Calculated properties

DFT-r2SCAN predicts that Mn substituting for Ru (site 2 of 2) in 6H-BaRuO3 (P63/mmc) (1 in 6) (remark: doubtful: the run may have ended in a false, metastable or unconverged electronic or spin state) has a spin polarisation near the Fermi level of -17.68 % and a net spin moment of the cell of 5.38 μB. DFT-PBEsol predicts that intermetallic Co4PdNi3 (010) (C2/m) (3.8 Å film) (remark: doubtful) has a spin polarisation near the Fermi level of -67.49 %. BEEF-vdW gives a substitutional Ge impurity at the As site in BaMn2PAs (I4mm) (1 in 5) a spin polarisation near the Fermi level of -21.18 %, a net spin moment of the cell of 19.16 μB and a largest spin moment on one atom of 2.125 μB. DFT-PBEsol predicts that neutral antisite Cu on the Fe sublattice in quadruple perovskite LaFe4Cu3O12 (40-atom cell) (remark: doubtful: the run may have ended in a false, metastable or unconverged electronic or spin state) has a spin polarisation near the Fermi level of -26.12 % and a net spin moment of the cell of 18.23 μB. DFT-r2SCAN predicts that the (110) surface of potassium palladium cobalt sulfide K2Pd2CoS4 (Fmmm) (7.9 Å film) has a spin polarisation near the Fermi level of -75.31 % and a largest spin moment on one atom of 1.789 μB. MS1 gives a substitutional Co impurity at the Ir site in intermetallic IrPd7 (Fm-3m) (1 in 4) a spin polarisation near the Fermi level of -10.82 %, a net spin moment of the cell of 9.207 μB and a largest spin moment on one atom of 2.347 μB. DFT-r2SCAN gives intermetallic VSn2 (0001) (P6222) (4.9 Å film) a spin polarisation near the Fermi level of 25.47 % and a largest spin moment on one atom of 3.030 μB. LAK predicts that a neutral Mg vacancy (site 1 of 2) in magnesium titanium hydride Mg7TiH16 (Fm-3m) (24-atom cell) (remark: doubtful) has a spin polarisation near the Fermi level of 52.62 %. DFT-r2SCAN gives a substitutional Sb impurity at the Nb site in double perovskite Ba2DyNbO6 (1 in 4) a spin polarisation near the Fermi level of -99.99 % and a net spin moment of the cell of 20 μB. DFT-PBEsol gives the (110) surface of inverse Heusler Mn2CoGe (F-43m) (6.0 Å film) (remark: doubtful: the run may have ended in a false, metastable or unconverged electronic or spin state) a spin polarisation near the Fermi level of -1.94 %. r²SCAN+rVV10 gives the (100) surface of Sc4Ru3Fe (I4/mmm) (11.2 Å film) (remark: doubtful) a spin polarisation near the Fermi level of -13.50 %. DFT-PBEsol gives Y3Fe2B2N3 (100) (I4/mmm) (3.4 Å film) (remark: doubtful) a spin polarisation near the Fermi level of -24.57 %. DFT-r2SCAN predicts that a substitutional Er impurity at the Mo site in C11b MoGe2 (1 in 9) has a spin polarisation near the Fermi level of -17.48 %, a net spin moment of the cell of 3.208 μB and a largest spin moment on one atom of 3.041 μB. DFT-PBEsol gives orthorhombic EuCrO3 (001) (8.0 Å film) (remark: not the ground state) a spin polarisation near the Fermi level of 100 % and a largest spin moment on one atom of 6.379 μB. DFT-PBEsol predicts that YMn2PN (100) (Cmcm) (3.6 Å film) has a spin polarisation near the Fermi level of -30.41 % and a largest spin moment on one atom of 1.541 μB. MN15-L predicts that a substitutional Co impurity at the Cu site (site 1 of 2) in intermetallic PtNiCu2 (I-4m2) (25% Co) has a spin polarisation near the Fermi level of -68.00 %, a net spin moment of the cell of 4.055 μB and a largest spin moment on one atom of 2.285 μB. DFT-r2SCAN gives the (001) surface of CoNi2 (I41/amd) (5.2 Å film) (remark: doubtful) a spin polarisation near the Fermi level of -71.13 %. r²SCAN+rVV10 gives a substitutional Mn impurity at the Pd site (10-fold site) in palladium sulfide Pd5S2 (P-1) (1 in 20) a spin polarisation near the Fermi level of 1.68 %, a net spin moment of the cell of 4.388 μB and a largest spin moment on one atom of 4.097 μB. rMS-RPBEl predicts that the (001) surface of Hf2CoN2 (I4/mmm) (5.8 Å film) (remark: doubtful) has a spin polarisation near the Fermi level of 87.71 %. DFT-PBEsol gives O substituting for F in Fr2CuF6 (Fm-3m) (1 in 24) a spin polarisation near the Fermi level of 87.19 %, a net spin moment of the cell of 3 μB and a largest spin moment on one atom of 0.835 μB. BEEF-vdW gives intermetallic Ce2NiGa10 (I4/mmm) (remark: doubtful) a spin polarisation near the Fermi level of 62.75 %. DFT-r2SCAN gives a neutral O vacancy in CaCoTeO6 (P312) (27-atom cell) a spin polarisation near the Fermi level of -67.73 % and a net spin moment of the cell of 3 μB. HSE12s gives a substitutional Ru impurity at the Ti site in L12 TiPt3 (Pm-3m) (1 in 8) a spin polarisation near the Fermi level of -24.42 %, a net spin moment of the cell of 4.997 μB and a largest spin moment on one atom of 3.158 μB. DFT-r2SCAN gives a (0001) film of NbRu3 (about 9 Å thick, with Co for the outermost Ru) a spin polarisation near the Fermi level of -15.82 % and a largest spin moment on one atom of 1.860 μB. DFT-r2SCAN predicts that the (0001) surface of PtNi2Cu3 (R-3m) (12.5 Å film) (remark: doubtful) has a spin polarisation near the Fermi level of -56.90 %. DFT-r2SCAN gives a substitutional Mn impurity at the Ti site in intermetallic Ti2TaSn (P42/mmc) (1 in 16) a spin polarisation near the Fermi level of -3.53 % and a largest spin moment on one atom of 3.595 μB. DFT-PBEsol gives a substitutional Cl impurity at the F site in magnesium vanadium fluoride MgVF6 (R-3) (1 in 24) a spin polarisation near the Fermi level of 99.47 %, a net spin moment of the cell of 4 μB and a largest spin moment on one atom of 0.856 μB. DFT-r2SCAN gives intermetallic Hf2FeCu (110) (P4/mmm) (6.6 Å film) a spin polarisation near the Fermi level of -12.93 % and a largest spin moment on one atom of 1.774 μB. DFT-PBEsol predicts that intermetallic Ag3CuCo2Sn2 (R-3m) (remark: doubtful) has a spin polarisation near the Fermi level of -19.91 % and a largest spin moment on one atom of 0.326 μB. DFT-r2SCAN predicts that a (010) surface slab of intermetallic Ti2Nb2In (about 11 Å thick (on the ordered crystal's own axes), with Al for the outermost In) (remark: doubtful) has a spin polarisation near the Fermi level of 3.93 % and a largest spin moment on one atom of 1.291 μB. DFT-r2SCAN gives a neutral Ni vacancy (next to 7 Si and 1 V) in vanadium cobalt nickel silicide V2CoNi2Si4 (P3m1) (36-atom cell) (remark: doubtful: the cells may be in different spin or electronic states, so their differences needn't come from the stated change) a spin polarisation near the Fermi level of 27.95 %, a net spin moment of the cell of 7.329 μB and a largest spin moment on one atom of 1.666 μB. DFT-r2SCAN predicts that a neutral Li interstitial defect in gadolinium hydride GdH3 (P-3c1) (24-atom cell) (remark: doubtful) has a spin polarisation near the Fermi level of -0.10 %.